Computed values

Crystal & Space group & Case & Theory & Remark & Result \\
\hline
additional antimony atom in the amorphous La2O3 matrix & - & charge +1, Fermi level at the gap centre, ⟨lowest-energy site⟩ averaged over the simulation cells & PBEsol on r²SCAN geometries & not checked against measurements; a learned potential made the glass; the glass settled further in some cells; this method may prefer other sites & solution energy relative to bulk Sb 0.02 eV; incorporation energy relative to an isolated Sb atom -3.08 eV \\
interstitial Fe near the Si(001)/Si4O5N2 interface & - & 0.2 Å into the Si from interface 2, bonded to 1 N + 4 Si at charge +2, bonded to 1 N + 5 Si at charge -1 & HISS & one site in one model; one charge is only metastable; includes a wider rearrangement of the stack; not converged with the cell's size & thermodynamic transition level ε(+2/+1) relative to the Si valence band maximum -1.08 eV; thermodynamic transition level ε(0/-1) relative to the Si valence band maximum 2.47 eV \\
rutile stannic oxide & - & substitutional Zn on the Sn site complexed with substitutional F on the O site, charge 0, spin 1/2, about Cs symmetry, nucleus: Sn with 6 O at 2.03 to 2.09 Å, 4.8 Å from the atom with the most spin, mean of 2 alike & DFT-HSE06 & the isotropic part lacks core polarization & isotropic component of the tin-119 hyperfine tensor 13.1 MHz; axial component b of the tin-119 hyperfine tensor (A∥ = A_iso + 2b) -1.01 MHz \\
gas-phase insertion MoH2(EtCp)2 + SiF2 → MoH(SiHF2)(EtCp)2 & - & - & ωB97M-V//ωB97X-D3(BJ) & this method missed its lab check on activation energies; part of the path wasn't followed, so the barrier may be higher & relative enthalpy ΔH of the singlet TS at 298 K (separated reactants as zero) 34.7 kJ mol⁻¹ \\
NF3 on a free-standing WS2 monolayer & - & coverage 0.72 × 10¹⁴ cm⁻², molecular state & r²SCAN+rVV10 & - & Bader net charge on the adsorbed molecule or its fragments -0.02 e; adsorption-induced vacuum level shift 0.04 eV \\
α-aluminium oxide & R-3c & substitutional Ga on the Al site complexed with substitutional Cl on the O site, charge +2, spin 1/2, about C1 symmetry, nucleus: Ga with 4 O at 1.80 to 2.11 Å and 1 Cl at 2.33 Å, part of the defect, 2.63 Å from the atom with the most spin & PBEsol on HSE06 geometries & the isotropic part lacks core polarization & isotropic hf interaction constant a of ⁶⁹Ga -11.0 MHz; anisotropic part (A∥ − a_iso)/2 of the ⁶⁹Ga hyperfine interaction 0.71 MHz \\
nickel monosilicide (NiSi) & Pnma & randomly placed Co atoms on Ni sites, c = 3.1/100 per lattice site, or 6% relative to Ni sites only, static ions, directional average & r²SCAN + Kubo-Greenwood on PBEsol geometries & the extrapolation to zero broadening is over 20% unsure & electrical resistivity in the T → 0 limit 7.0 μΩ-cm; residual resistivity per unit defect concentration 2.2 μΩ cm per % of sites \\
third transition state in the aqueous oxidation of the Ge-Ge bond of GeH2(OH)-GeH3 (a cluster model of germanium) by H2SO5 & - & 3 further explicit waters, etchant at 1 mol/L, its parts already together, multistep oxidation; at this point: 2 Ge-O bonds form, Ge-Ge breaks, O-O breaks and H transfer & ωB97M-V/SMD//B3LYP-D4 & probably too high, as this functional overestimates saddles with a long O-O bond & Wiberg bond index of the Ge–Ge bond to the leaving group 0.65; intrinsic atomic orbital (IAO) charge on the Ge center 0.81 e; q_IAO(leaving Ge) 0.36 e; Wiberg bond index of the forming Ge–O bond 0.09 \\
cubic yttrium(III) oxide & Ia-3 & O self-interstitial, overall spin moment 0 μB when the defect charge is +2, 1 μB when it is +1 & DD-r²SCAN & such values missed their lab check & vertical photoluminescence energy for electron capture at charge +2 1.19 eV \\
wurtzite zinc(II) oxide & P6_3mc & substitutional Mg on the Zn site complexed with substitutional Li on the Zn site, charge 0, spin 1/2, about Cs symmetry, nucleus: Mg with 4 O at 1.93 to 1.97 Å, part of the defect, 3.28 Å from the atom with the most spin & DFT-HSE06 & the isotropic part lacks core polarization & smallest-magnitude principal value of the ²⁵Mg hyperfine tensor 0.01 MHz; ²⁵Mg principal hyperfine coupling constant of intermediate magnitude 0.24 MHz; ²⁵Mg principal hyperfine coupling constant of largest magnitude 0.30 MHz \\
w-AlN(0001) capacitor (Pt(111) electrodes, shorted, V = 0) & - & 8 cation planes thick, fcc Pt strained to fit the film, abrupt single-domain model, with 1 N removed and 1 O added for each outermost cation at its top interface, polarized toward the top interface, planes counted from the interface that the polarization points away from & r²SCAN+rVV10 & not checked against measurements; an electrode reconstructed & out-of-plane polar cation–anion displacement in cation layer 7 0.53 Å \\
hydrogenated a-SiC containing 42 atom % H (Si40C44H60 supercell) & - & reaction Si-H + H2S → Si-SH + H2 of one molecule with one Si-H bond, at one 1.49 Å bond picked for a low transition state, with the attacked Si bonded to 1 H and 3 C, and the leaving H to 1 Si, with the molecule beside it, before it reacts & r²SCAN+rVV10 & the glass is a bond-switching model & distance between the attacked Si and the leaving H 1.49 Å; distance between the attacked Si and the S of the molecule 3.72 Å; S–H distance (S from the molecule, H the transferred atom) 1.34 Å; H(leaving)–H(transferred) distance 2.09 Å \\
homogeneous gas reaction in which ZrF4 and SiH2I2 swap ligands to yield ZrF3I and SiH2FI & - & - & ωB97M-V//ωB97X-D3(BJ) & not checked against measurements & ΔH of reaction at 298 K -14.8 kJ mol⁻¹; Gibbs free energy of reaction at 100 °C and 1 bar -20.9 kJ mol⁻¹; Gibbs free energy of reaction at 200 °C and 1 bar -22.4 kJ mol⁻¹; Gibbs free energy of reaction at 300 °C and 1 bar -23.9 kJ mol⁻¹; Gibbs free energy of reaction at 400 °C and 1 bar -25.3 kJ mol⁻¹ \\
amorphous oxide with a metal composition of In:Ga:Zn = 1:3:2 & - & Zn atom (bonded to 4 O; 3.50 Å from the defect) (the lower in shift of 2 such) at an O vacancy with one H 3.8 Å away (charge -1; as H on metal; the missing O was bonded to 3 Ga; the metals nearest to the vacant site are Ga at 1.4 Å, In at 2.1 Å, Zn at 2.4 Å, Ga at 3.3 Å and Ga at 3.4 Å) & DFT-r2SCAN & not checked against measurements; a learned potential made the glass; metals trap two of the electrons, and in HSE06 such forms are almost never as stable as charge +1; without the cell's charged background, about 0.2 eV higher per unit of positive charge; with the core hole its sign may differ & initial-state Zn 1s core-level shift (CLS) from the mean Zn binding energy in the defect-free film -0.29 eV; initial-state contribution to the Zn 1s binding energy shift, referenced to the same atom with no defect present -0.04 eV \\
Hf(cyclo[C(CH2)CHCHCHCH])(CH3O)(MeCp)(CH3) adsorbed on Hf/N-terminated HfN(100) & - & - & rev-vdW-DF2 & this method missed its lab check; an adsorbate's ring lies on the surface, and has nearly left its metal & formation energy taking Hf(s), CH4(g), H2O(g) and H2(g) as the reference states 8.27 eV \\
the aqueous oxidation of the Si-Si bond of SiH2-Si on an edge of a ten-atom cage cut from silicon and capped with H, as on a (100) face (a cluster model of silicon) by peracetic acid with HF & - & 3 further explicit waters, etchant at 1 mol/L, its parts already together, multistep oxidation & B3LYP-D4/C-PCM & this method missed its lab check & free energy difference at 25 °C between the two points that fix the ωB97M-V barrier (upper minus lower) 122.4 kJ mol⁻¹ \\
bare Mo(110) & - & band of the up-and-down vibration of H bonded to three Mo (mixed with the in-plane vibration of H bonded to three Mo; one mode per cell) at the reacting site after the step NMe2* → MeN=CH2* + H* (earlier: NMe2 is adsorbed alone), 1.1 nm² cell & r²SCAN+rVV10 & the product may have lower forms & band composition (share of the assigned motion) 56 % \\
rutile GeO2 & P42/mnm & Si on Ge's site next to a vacancy of Ge, charge -2, spin 1, about C1 symmetry, nucleus: O with 2 Ge at 1.77 to 1.78 Å, 2.91 Å from the atom with the most spin & DD-PBE0 on HSE06 geometries & - & ¹⁷O Fermi contact term -3.60 MHz; ¹⁷O dipolar hyperfine coupling T (A∥ = a_iso + 2T) -1.63 MHz; local spin population from Voronoi analysis 0.018 electrons \\
amorphous oxide with a metal composition of In:Ga:Zn = 2:1:2 & - & 9 O atoms (those within 4 Å of the defect) at interstitial H (charge -1; as H on metal; nearest metals Zn at 1.6 Å, In at 2.1 Å, In at 2.6 Å, In at 3.0 Å and In at 3.4 Å) & DFT-r2SCAN & not checked against measurements; a learned potential made the glass; usually not the lowest form at this charge; without the cell's charged background, about 0.2 eV higher per unit of positive charge & average O 1s XPS binding-energy shift (initial-state approximation, referenced to the same atoms without the defect) -0.20 eV \\
diamond-cubic Ge & Fd-3m & Pd on Ge's site, net spin 1 μB at charge -1 and 0 μB at charge -2 & DFT-HSE06 & the spin is unsure; such values missed their lab check & relaxation energy in charge state -1, from the equilibrium geometry of charge state -2 0.12 eV; Huang–Rhys S of the final charge state -1 after a vertical transition at the geometry of charge state -2 12; ħΩ (charge -1, -1/-2 configuration coordinate) 10 meV; relaxation energy in charge state -2, from the equilibrium geometry of charge state -1 0.11 eV; Huang–Rhys S of the final charge state -2 after a vertical transition at the geometry of charge state -1 14; ħΩ (charge -2, -1/-2 configuration coordinate) 7 meV \\
a-SiO2 terminated by OH at an areal density of 4.1 nm⁻² & - & band of the bend of OH bonded to Si (mixed with the antisymmetric Si-O stretch of OH bonded to Si; the 3rd highest in wavenumber of 3 such; one mode per cell) at the reacting site after the step (O)2Hf(NEtMe)2* + H2O → (O)2Hf(NEtMe)(OH)* + HNEtMe (earlier: Hf(NEtMe)4 binds at O-H and loses NEtMe as HNEtMe, then the grafted group loses NEtMe as HNEtMe to another O-H), 1.5 nm² surface cell & DFT-PBEsol & not checked against measurements; one small patch, and a learned potential made the glass; the product may have lower forms; rough, from few k-points & infrared intensity per cell, sum of the two in-plane polarizations 400 km/mol \\
Al3Zr4 & P6/mmm & antisite disorder, degree of long-range order η = 0.01, 1 for perfect order, 0 for a random alloy, no lattice vibrations, isotropic average & r²SCAN + Kubo-Greenwood on PBEsol geometries & not checked against measurements; the lattice partly rebuilt itself on relaxing; a cell changed shape, which a film might not allow & electrical resistivity in the T → 0 limit 185 μΩ-cm \\
hydroxylated (001) surface of monoclinic HfO2 with 7.6 bridging OH groups per nm² & - & F atom (in F5Mo; bonded to Mo; accepting an H bond from O; one of 4 alike) of reacted MoF6 (split into F5MoO (with O from the slab, on Hf) and F (on Hf)), 0.95 nm⁻² coverage & HSE06 ΔSCF on r²SCAN+rVV10 geometries & not checked against measurements; other products may be lower & F 1s BE shift (reference: F attached to Mo in MoF6 vapor) -2.51 eV \\
ordered Hf0.5Zr0.5O2 & P-1 & substitutional Ce on the Hf site, alloy with an ordered atomic arrangement & r²SCAN with HSE06 band edges & a further charge may be stable; not checked against measurements & highest stable charge state 0.00 e; minimum stable charge state -1 e \\
Al(CH3)2Cl + RuCl4 → Al(CH3)2Cl2 + RuCl3 reaction with all species adsorbed on Al/Ru-terminated RuAl(110) & - & - & harmonic transition-state theory on r²SCAN+rVV10//rev-vdW-DF2 & the same calculation in rev-vdW-DF2 missed its lab check on barriers; the energy of spin polarization is rev-vdW-DF2's; close to its periodic image, so may depend on the cell's size; only an estimate, as no saddle converged; the slab's lower magnetic state isn't used; further bonds break past the saddle & log10 of the forward rate constant in s⁻¹ at 200 °C, per site at unit coverages -2.8; log10 of the forward rate constant in s⁻¹ at 300 °C, per site at unit coverages 0.0; log10 of the forward rate constant in s⁻¹ at 400 °C, per site at unit coverages 1.9 \\
bare Si(100), with buckled dimers (p(2×2)) & - & N atom (bonded to 2 C and Zr; one of 2 alike) of intact adsorbed Zr(NEtMe)4, coverage 0.42 per nm² & HSE06 ΔSCF on r²SCAN+rVV10 geometries & its lab check passed, but had no case like this; partly dissociated, with a bond stretched by over 18% & N 1s BE (vs. E_vac of the adsorbate-free surface, one-point calibration to experiment) 402.86 eV \\
Mg-doped wurtzite BeO with Mg on 16.7% of cation sites & - & zero external stress, single Be40Mg8O48 SQS cell, concerted ferroelectric switching via layered hexagonal geometry & r²SCAN+rVV10 & this method missed its lab check; real films switch at far lower fields & intrinsic coercive field for forward switching, from the steepest slope of the energy path 40.4 MV/cm; intrinsic coercive field from the maximum slope of the switching path, backward 40.5 MV/cm \\
the reaction MoCl5(g) + 9/2 SiH4(g) → MoSi2(s) + 5/2 SiCl2(g) + 9 H2(g) & - & - & rev-vdW-DF2 & this method missed its lab check, putting depositions too far uphill & reaction energy (electronic) -1.64 eV; ΔG at 200 °C with each gas at 1 bar -5.33 eV; ΔG at 300 °C with each gas at 1 bar -6.02 eV; ΔG at 400 °C with each gas at 1 bar -6.72 eV \\
homogeneous gas reaction in which ReCl5 and AlI3 swap ligands to yield ReCl4I and AlClI2 & - & - & ωB97X-D3(BJ) & - & r(Re–I) for the bond formed in the first product 2.51 Å; MBO of the newly formed Re–I bond in product 1 1.30; Hirshfeld charge of Re in the first product 0.39 e \\
the gas-phase dissociative ionization e⁻ + WCl5(NiPr2) → WCl4(NiPr2) + Cl⁺ + 2 e⁻ & - & - & B2GP-PLYP-D3(BJ)//ωB97X-D3(BJ) & not checked against measurements & 0 K thermochemical limit for the reaction 15.01 eV \\
IGZO (ZnInGaO4) & R3m & substitutional Sr on the In site & DFT-r2SCAN & - & nearest-neighbour distance d_NN of Sr (neighbour: O), charge +1 2.37 Å; off-center displacement of Sr (charge state +1) 0.27 Å \\
layered hexagonal (held flat) GaN with In on 16.7% of the cation sites & - & clamped to the wurtzite phase's (0001) plane at -2% biaxial strain, one quasi-random Ga40In8N48 cell & DFT-r2SCAN & not checked against measurements & energy difference from the wurtzite film, E − E_film(wurtzite) 621.7 meV per formula unit \\